amorphous SiO2 surface with an OH density of 4.1 nm⁻², reaction O-H* + HfCl4 → O-HfCl3* + HCl at a full inhibitor layer of (dimethylamino)dimethyl(octyl)silane (bound by SiMe2(nOct)(NMe2) + H* → SiC10H23* + C2H7N; 2.8 per nm²), less one molecule per cell,, 1.45 nm² of surface per supercell / HSE06-D3(BJ)//r²SCAN+rVV10 (remark: not checked against measurements; one patch of a glass that a learned potential made; the reference layer relaxed to a lower form; the slab has a lower form) / reaction energy to the adsorbed products, relative to the separated reactants -0.27 eV
amorphous HfO2 with 6.7 OH per nm², reaction [C4H9S]* + ZnEt2 → Et* + [C4H9S]ZnEt (ZnEt2 = diethylzinc) at a full inhibitor layer of butanethiol (bound by BuSH + OH* → C4H9S* + H2O; 3.3 per nm²), 1.19 nm² cell / HSE06-D3(BJ)//r²SCAN+rVV10 (remark: not checked against measurements; one patch of a glass that a learned potential made) / ΔE, separated reactants → separated products 0.97 eV
bare W(110) surface, reaction MoCl5 → MoCl4* + Cl* at a full inhibitor layer of pinacolborane (bound by HBpin → BC6H12O2* + ½ H2; 2.7 per nm²), 1.48 nm² of surface per supercell / optB88-vdW//r²SCAN+rVV10 (remark: not checked against measurements; the inhibitors move aside, over an unknown barrier) / reaction energy to the adsorbed products, relative to the separated reactants -3.41 eV
H/Si(110) (1 H on each first-layer Si), reaction Si-H* + RuCp2 → Si-Ru(C5H5)* + CpH (RuCp2 = bis(cyclopentadienyl)ruthenium), 1.25 nm² of surface per supercell / rev-vdW-DF2//r²SCAN+rVV10 (remark: not checked against measurements; the gaseous product is hardly bound there) / reaction energy to the adsorbed products, relative to the separated reactants 1.61 eV
a-Si3N4 with 4.3 NH2/nm² and 4.3 NH/nm², reaction N-H* + MoO2Cl2 → N-MoO2Cl* + HCl at a full inhibitor layer of octylphosphonic acid (bound by OctPO3H2 + NH2* → PC8H18O3* + NH3; 4.3 per nm²), 1.16 nm² of surface per supercell / HSE06-D3(BJ)//r²SCAN+rVV10 (remark: not checked against measurements; its edge-sharing tetrahedra may be unusually reactive; one patch of a glass that a learned potential made; other bonds change too; the slab has a lower form) / ΔE, separated reactants → separated products 0.40 eV
distorted cubic TaN(100), bare, reaction HfCl4 → HfCl4* (between the inhibitors) at a full inhibitor layer of 3-hexyne (bound by hexyne → C6H9* + ½ H2; 3.2 per nm²), less one molecule per cell,, 1.54 nm² of surface per supercell / r²SCAN+rVV10 (remark: not checked against measurements; its electronic state is in doubt; the ideal slab's distortion is peculiar to this cell) / reaction energy to the adsorbed products, relative to the separated reactants -3.40 eV
bare Co(0001) surface, reaction C2H5O* + H2O → EtOH + OH* at a full inhibitor layer of ethanol (bound by EtOH → C2H5O* + ½ H2; 5.4 per nm²), 1.47 nm² of surface per supercell / optB88-vdW//r²SCAN+rVV10 (remark: r2SCAN+rVV10 missed its lab check on layers' densities and losses) / reaction energy to the adsorbed products, relative to the separated reactants 0.09 eV / ΔE, separated reactants → separated products 0.64 eV / gaseous product desorption energy 0.55 eV
disordered RuO2 layer on Ru(0001), with 3.8 OH per nm² (a model of ruthenium's native oxide), reaction [C4H9S]* + Ru(EtCp)2 → EtCp* + [C4H9S]Ru(EtCp) (Ru(EtCp)2 = bis(ethylcyclopentadienyl)ruthenium) at a full inhibitor layer of butanethiol (bound by BuSH + OH* → C4H9S* + H2O; 3.8 per nm²), 1.57 nm² of surface per supercell / rev-vdW-DF2//r²SCAN+rVV10 (remark: not checked against measurements; its electronic state is in doubt; one patch of a glass that a learned potential made) / ΔE, separated reactants → separated products 3.30 eV
bare Cu(111) surface, reaction 2 PC8H18O3* → PC8H18O2* + PC8H17O3* + HO* at a full inhibitor layer of octylphosphonic acid (bound by OctPO3H2 → PC8H18O3* + ½ H2; 5.4 per nm²), 1.48 nm² of surface per supercell / rev-vdW-DF2//r²SCAN+rVV10 (remark: r2SCAN+rVV10 missed its lab check on layers' densities and losses; other bonds change too; the products may lie far above their lowest places) / heat of reaction at the DFT energy level (ΔE), to adsorbed products 2.17 eV
adsorbate-free (111) surface of CoSi2 whose outermost trilayer is Si-Co-Si, reaction aniline → NHPh* + H* (by N-H scission), 1.10 nm² of surface per supercell / rev-vdW-DF2//r²SCAN+rVV10 (remark: not checked against measurements) / ΔE_rxn (separated reactants → adsorbed products, surface annealed) -1.43 eV
bare TiN(100), reaction [C4H9S]* + GaMe3 → Me* + [C4H9S]GaMe2 (GaMe3 = trimethylgallium) at a full inhibitor layer of butanethiol (bound by BuSH → C4H9S* + ½ H2; 5.6 per nm²), less one molecule per cell,, 1.78 nm² cell / r²SCAN+rVV10 (remark: not checked against measurements; in the adsorbed product the ligand only bridges to the surface; the reference layer relaxed to a lower form) / reaction energy to the adsorbed products, relative to the separated reactants 0.12 eV
amorphous MoO3 with an OH density of 4.1 nm⁻², as a model of native Mo oxide, reaction O-[C4H12NSi]* + MoCl5 → O-MoCl4* + [C4H12NSi]Cl at a full inhibitor layer of bis(dimethylamino)dimethylsilane (bound by SiMe2(NMe2)2 + H* → SiC4H12N* + C2H7N; 2.0 per nm²), less one molecule per cell,, 1.46 nm² of surface per supercell / HSE06-D3(BJ)//r²SCAN+rVV10 (remark: not checked against measurements; one patch of a glass that a learned potential made) / reaction energy to the adsorbed products, relative to the separated reactants -0.50 eV / ΔE, separated reactants → separated products 0.41 eV